r2SCAN predicts that Hf2Co2Ir intermetallic in P4/mbm has a principal component of the electric field gradient at the hafnium site of -8.07 ×10²¹ V/m², an EFG asymmetry parameter η at the Hf site of 0.24, an absolute value of the nuclear quadrupole coupling constant of hafnium of 657 MHz, a highest ν_NQR(Hf) of 140 MHz, a principal component of the electric field gradient at the cobalt site of 3.15 ×10²¹ V/m² and an EFG asymmetry parameter η at the Co site of 0.65.
r2SCAN+U+rVV10 predicts that CsLiVCl6 (cesium lithium vanadium chloride) in P312 has an average spin moment per V atom including induced moments of 1 μ_B.
r2SCAN shifted to the HSE06 gap gives Ca2HgO2Br2 in C2/m a n (E ∥ b, λ = 589 nm) of 1.96, a refractive index at 51° from [001] at a wavelength of 589 nm of 1.98 and a refractive index for 589 nm light polarised at an angle of 15° to the a-axis of 2.07.
r2SCAN+rVV10 gives FrNpTe2 (francium neptunium telluride) in P63/mmc an E_f of -1.41 eV/atom.
r2SCAN+rVV10 predicts that C7H14N2O4 in P-1 has a conduction-band effective mass of 6.30 m_0.
r2SCAN predicts that NiCrTiS4 (nickel chromium titanium sulfide) in Imma has a nickel site moment of -0.91 μ_B, a chromium site moment of 2.70 μ_B and a titanium site moment of 0.19 μ_B.
r2SCAN+U gives MnYbSi2O7 in C2 a DOS at EF of 0.13 per eV per atom.
r2SCAN+U gives V2FeAg2KO8 in P-3 a mean atoms-in-molecules (AIM) charge on K of 0.88 e, a mean atoms-in-molecules (AIM) charge on Ag of 0.70 e, a mean atoms-in-molecules (AIM) charge on Fe of 2.02 e, a mean atoms-in-molecules (AIM) charge on V of 2.25 e and a mean atoms-in-molecules (AIM) charge on O of -1.10 e.